Calculated properties

r²SCAN ΔSCF on r²SCAN+rVV10 geometries predicts that an I atom (in ISi; bonded to Si) of reacted SiI4 (split into ISi (on Cu) and 3 × I (on Cu)) on clean Cu(111) (adsorption density 1.14 nm⁻²) (remark: its lab check passed, but had no case like this; other products may be lower; a charge-transfer final state, so the main line may lie higher) has an I 3d5/2 core-level binding energy (CLBE, Fermi-level reference, aligned to one measured peak) of 619.58 eV.
PBEsol ΔSCF on r²SCAN+rVV10 geometries predicts that an I atom (bonded to Si, and to Si of the surface) of intact adsorbed SiH2I2 on bare Si(100) in the p(2×2) buckled-dimer reconstruction (adsorption density 0.85 nm⁻²) (remark: its lab check passed, but had no case like this; at best metastable, as a reacted form is lower) has an I 3d5/2 core-electron binding energy (CEBE) from the adsorbate-free substrate's vacuum level on a scale anchored to one measured line of 625.89 eV.
RPBE ΔSCF on r²SCAN+rVV10 geometries gives an I atom (bonded to Ge; one of 4 alike) of gaseous germanium tetraiodide (GeI4) (isolated molecule) an I 3d5/2 core ionization energy (vacuum-level reference, calibrated using one measured peak) of 626.33 eV and an I 3d5/2 core-level shift (CLS) from the line of I bound to H in gas-phase HI of -1.23 eV.
r²SCAN ΔSCF on r²SCAN+rVV10 geometries gives an I atom (in a molecule with no bond to the surface; bonded to C; accepting 2 H bonds from O) of intact adsorbed EtI on amorphous SiO$_{2}$ with 4.1 OH groups/nm² (adsorption density 0.69 nm⁻²) (remark: its lab check passed, but had no case like this; one small patch, and a learned potential made the glass; the surface is metastable, as it has a lower form) an I 3d5/2 core-electron binding energy (CEBE) from the adsorbate-free substrate's vacuum level on a scale anchored to one measured line of 626.13 eV.
r²SCAN ΔSCF on r²SCAN+rVV10 geometries predicts that an I atom (bonded to 3 Ir of the surface) of reacted HI (split into I (on Ir) and H (on Ir)) on bare Ir(111) (coverage 0.98 per nm²) (remark: its lab check passed, but had no case like this; other products may be lower) has an I 3d5/2 core-level binding energy (CLBE, Fermi-level reference, aligned to one measured peak) of 619.92 eV.
r²SCAN ΔSCF on r²SCAN+rVV10 geometries predicts that an I atom (bonded to Si, and to Mo of the surface) of intact adsorbed SiH2I2 on Mo(110) slab with a p(2×1) array of O adatoms in threefold-coordinated hollows (½ monolayer) (adsorption density 0.89 nm⁻²) (remark: its lab check passed, but had no case like this; at best metastable, as a reacted form is lower) has an I 3d5/2 core-level binding energy (CLBE, Fermi-level reference, aligned to one measured peak) of 620.57 eV.
r²SCAN ΔSCF on r²SCAN+rVV10 geometries predicts that an I atom (bonded to H, and to Co of the surface) of intact adsorbed HI on clean CoSi$_{2}$(111) surface with Si–Co–Si trilayer termination (adsorption density 0.91 nm⁻²) (remark: its lab check passed, but had no case like this; at best metastable, as a reacted form is lower) has an I 3d5/2 core-level binding energy (CLBE, Fermi-level reference, aligned to one measured peak) of 620.81 eV.
PBEsol ΔSCF on r²SCAN+rVV10 geometries predicts that an I atom (bonded to Hf, and to Ti of the surface; one of 4 alike) of intact adsorbed HfI4 on clean C54 TiSi$_{2}$(001) surface (adsorption density 0.64 nm⁻²) (remark: its lab check passed, but had no case like this; the thin slab distorts; the surface is metastable, as it has a lower form) has an I 3d5/2 core-level binding energy (CLBE, Fermi-level reference, aligned to one measured peak) of 619.79 eV.
PBEsol ΔSCF on r²SCAN+rVV10 geometries gives an I atom (bonded to Al; one of 3 alike) of gaseous aluminium triiodide (AlI3) (gas phase, single molecule) (remark: its lab check passed, but lacked some of these elements) an I 3d5/2 core ionization energy (vacuum-level reference, calibrated using one measured peak) of 626.56 eV and an I 3d5/2 core-level shift (CLS) from the line of I bound to H in gas-phase HI of -1.00 eV.
PBEsol ΔSCF on r²SCAN+rVV10 geometries gives an I atom (in I3Ti; bonded to Ti, and to 2 Ru of the surface; one of 2 alike) of reacted TiI4 (split into I3Ti (on Al and Ru) and I (on Al and Ru)) on clean RuAl(110) (adsorption density 1.00 nm⁻²) (remark: its lab check passed, but had no case like this; other products may be lower) an I 3d5/2 core-level binding energy (CLBE, Fermi-level reference, aligned to one measured peak) of 619.83 eV.
RPBE ΔSCF on r²SCAN+rVV10 geometries gives an I atom (bonded to Ni and Al of the surface) of reacted SiI4 (split into Si (on Al and Ni) and 4 × I (on Al and Ni)) on clean NiAl(110) (adsorption density 1.08 nm⁻²) (remark: its lab check passed, but had no case like this; other products may be lower) an I 3d5/2 core-level binding energy (CLBE, Fermi-level reference, aligned to one measured peak) of 619.32 eV.
PBEsol ΔSCF on r²SCAN+rVV10 geometries gives an I atom (bonded to Ti, and to 3 Ru of the surface; one of 2 alike) of intact adsorbed TiI4 on O-precovered Ru(0001) (0.25 ML, hcp sites, 2×2) (adsorption density 0.99 nm⁻²) (remark: its lab check passed, but had no case like this; partly dissociated, with a bond stretched by over 18%; at best metastable, as a reacted form is lower; a bond of the surface opens) an I 3d5/2 core-level binding energy (CLBE, Fermi-level reference, aligned to one measured peak) of 620.01 eV.
r²SCAN ΔSCF on r²SCAN+rVV10 geometries gives an I atom (bonded to Hf of the surface; accepting an H bond from O) of reacted HfI4 (split into HfI3 (on Hf and O) and I (on Hf)) on surface-hydroxylated m-HfO$_{2}$($\bar{1}$11) (2.3 OH_t and 2.3 OH_br per nm²) (adsorption density 0.76 nm⁻²) (remark: its lab check passed, but had no case like this; other products may be lower) an I 3d5/2 core-electron binding energy (CEBE) from the adsorbate-free substrate's vacuum level on a scale anchored to one measured line of 623.38 eV.
HSE06 ΔSCF on r²SCAN+rVV10 geometries predicts that an I atom (bonded to Si) of intact adsorbed SiH2I2 on Al$_{2}$O$_{3}$(0001) (α phase, clean surface) (adsorption density 0.73 nm⁻²) (remark: its lab check passed, but had no case like this; at best metastable, as a reacted form is lower) has an I 3d5/2 core-electron binding energy (CEBE) from the adsorbate-free substrate's vacuum level on a scale anchored to one measured line of 625.29 eV.
PBEsol ΔSCF on r²SCAN+rVV10 geometries predicts that an I atom (bonded to Hf; accepting an H bond from O; one of 4 alike) of intact adsorbed HfI4 on TiN(111), with a full layer of O in the places of the next N, and H on one O in three (coverage 1.08 per nm²) (remark: its lab check passed, but had no case like this; an idealized termination) has an I 3d5/2 core-level binding energy (CLBE, Fermi-level reference, aligned to one measured peak) of 619.41 eV.
r²SCAN ΔSCF on r²SCAN+rVV10 geometries gives an I atom (in H7HfIN3Si; bonded to Si) of the adsorbed product of the step Hf-N-H* + SiH2I2 → Hf-N-SiH2I* + HI (earlier: HfCl4 binds at N-H and loses Cl as HCl, then NH3 replaces the grafted group's Cl with NH2, releasing HCl (three times)) on β-Si3N4(0001) with 6.0 NH2 and 6.0 NH per nm² (coverage 0.67 per nm²) (remark: its lab check passed, but had no case like this; the product may have lower forms) an I 3d5/2 core-electron binding energy (CEBE) from the adsorbate-free substrate's vacuum level on a scale anchored to one measured line of 623.95 eV.
HSE06 ΔSCF on r²SCAN+rVV10 geometries predicts that an I atom (bonded to Zr; one of 4 alike) of gaseous zirconium tetraiodide (ZrI4) (gas phase, single molecule) (remark: its lab check passed, but lacked some of these elements) has an I 3d5/2 core ionization energy (vacuum-level reference, calibrated using one measured peak) of 626.26 eV and an I 3d5/2 core-level shift (CLS) from the line of I bound to H in gas-phase HI of -1.30 eV.
PBEsol ΔSCF on r²SCAN+rVV10 geometries gives an I atom (bonded to Si of the surface) of intact adsorbed SiH2I2 on bare NiSi(010), in the setting Pnma, whose b is the shortest axis (coverage 0.89 per nm²) (remark: its lab check passed, but had no case like this; the thin slab distorts; the surface is metastable, as it has a lower form; partly dissociated, with a bond stretched by over 18%; at best metastable, as a reacted form is lower) an I 3d5/2 core-level binding energy (CLBE, Fermi-level reference, aligned to one measured peak) of 619.67 eV.
HSE06 ΔSCF on r²SCAN+rVV10 geometries predicts that an I atom (bonded to Hf; one of 4 alike) of gaseous hafnium tetraiodide (HfI4) (gas phase, single molecule) (remark: its lab check passed, but lacked some of these elements) has an I 3d5/2 core ionization energy (vacuum-level reference, calibrated using one measured peak) of 626.34 eV and an I 3d5/2 core-level shift (CLS) from the line of I bound to H in gas-phase HI of -1.22 eV.
r²SCAN ΔSCF on r²SCAN+rVV10 geometries predicts that an I atom (bonded to Si, and to In of the surface) of intact adsorbed SiH2I2 on bare non-crystalline InGaZnO$_{4}$ (adsorption density 0.86 nm⁻²) (remark: its lab check passed, but had no case like this; one small patch, and a learned potential made the glass; at best metastable, as a reacted form is lower) has an I 3d5/2 core-electron binding energy (CEBE) from the adsorbate-free substrate's vacuum level on a scale anchored to one measured line of 626.27 eV.
r²SCAN ΔSCF on r²SCAN+rVV10 geometries gives an I atom (in H2ISi; bonded to Si, and to Zr of the surface) of reacted SiH2I2 (split into H2ISi (on O and Zr) and I (on Zr)) on clean monoclinic ZrO$_{2}$($\bar{1}$11) surface (adsorption density 0.75 nm⁻²) (remark: its lab check passed, but had no case like this; other products may be lower) an I 3d5/2 core-electron binding energy (CEBE) from the adsorbate-free substrate's vacuum level on a scale anchored to one measured line of 625.50 eV.
PBEsol ΔSCF on r²SCAN+rVV10 geometries predicts that an I atom (bonded to 3 Rh of the surface; one of 2 alike) of reacted SiH2I2 (split into SiH (on Rh), H (on Rh) and 2 × I (on Rh)) on clean Rh(111) (adsorption density 1.01 nm⁻²) (remark: its lab check passed, but had no case like this; other products may be lower) has an I 3d5/2 core-level binding energy (CLBE, Fermi-level reference, aligned to one measured peak) of 619.79 eV.
PBEsol ΔSCF on r²SCAN+rVV10 geometries gives an I atom (bonded to Si; one of 2 alike) of gaseous diiodosilane (SiH2I2) (gas phase, single molecule) an I 3d5/2 core ionization energy (vacuum-level reference, calibrated using one measured peak) of 626.65 eV and an I 3d5/2 core-level shift (CLS) from the line of I bound to H in gas-phase HI of -0.91 eV.
HSE06 ΔSCF on r²SCAN+rVV10 geometries predicts that an I atom (bonded to Ge of the surface) of reacted SiH2I2 (split into H2ISi (on Ge) and I (on Ge)) on bare Ge(100) in the p(2×2) buckled-dimer reconstruction (adsorption density 0.78 nm⁻²) (remark: its lab check passed, but had no case like this; other products may be lower) has an I 3d5/2 core-electron binding energy (CEBE) from the adsorbate-free substrate's vacuum level on a scale anchored to one measured line of 624.02 eV.